{"formula": "ordered Sn0.125Ge0.875", "sg": "I-42m", "xc": "PBE", "a-axis lattice constant [Å]": 5.896, "lattice constant c [Å]": 11.68}
{"formula": "ordered GeS0.25Se0.25Te0.5", "sg": "Pm", "xc": "rev-vdW-DF2", "a-axis lattice constant [Å]": 4.313, "length of lattice vector b [Å]": 4.037, "lattice constant c [Å]": 11.63, "crystal density [g/cm^3]": 5.462, "mean nearest-neighbour distance [Å]": 2.624, "β angle of the conventional unit cell [°]": 99.54}